Formula; Symmetry; Case; Theory; Remark; Mean distance to the nearest neighbour [Å]; Distance between the film's outermost nuclei [Å]; Shortest distance between two atoms [Å]
VMn; Pm-3m; (110) surface, film thickness 6.1 Å; DFT-PBE; doubtful; 2.443; 4.045; 2.404
KAlMo2O8 (potassium aluminum molybdate); P-3m1; (10-10) surface, film thickness 9.7 Å; DFT-PBE; -; 1.825; 11.38; 1.687